Computed values

| Crystal | Symmetry | Method | Density of states at the Fermi level [per eV per atom] |
|---|---|---|---|
| Hf-Rh-Cu-Zn compound HfRhCuZn | I-4m2 | DFT-r2SCAN | 0.25 |
| vanadium ruthenium silicide (V₂RuSi) | Ama2 | DFT-r2SCAN | 0.54 |
| Sr-Mg-Zn-Ga compound SrMgZn₂Ga | I4mm | DFT-r2SCAN | 0.44 |
| Nb-Mn-Al compound Nb₄Mn₅Al | P4/mmm | DFT-r2SCAN | 0.40 |
| tantalum iridium antimonide (Ta₆IrSb) | Pm-3 | DFT-r2SCAN | 0.74 |
| Y-Ru-Cu compound Y₄Ru₂Cu | R-3m | DFT-r2SCAN | 0.47 |
| Ti-Fe-Co compound Ti₄Fe₃Co₂ | P-3m1 | DFT-r2SCAN | 0.41 |
| Al2 Ir2 Mn1 Ti2 Zn1 | P-4m2 | DFT-r2SCAN | 0.31 |
| barium yttrium selenide (Ba₃YSe₄) | Cmmm | r²SCAN+rVV10 | 0.26 |
| nickel zinc phosphide (Ni₆ZnP) | R-3m | DFT-r2SCAN | 0.73 |
| Ru-Rh-Ir-Ga compound RuRh₂IrGa₄ | R-3m | DFT-r2SCAN | 0.18 |
| Lu-Ga compound Lu₃Ga₅ | Pnma | DFT-r2SCAN | 0.45 |
| strontium magnesium silicide (Sr₅Mg₁₈Si₁₃) | P-62m | DFT-r2SCAN | 0.064 |
| zirconium palladium germanide (ZrPdGe) | P2₁/m | DFT-r2SCAN | 0.26 |
| Rb3Ag2SnCl9 | P-3m1 | r²SCAN+rVV10 | 0.057 |
| rubidium sodium iridium oxide (Rb₃Na₂IrO₆) | C2/m | DFT-r2SCAN | 0.52 |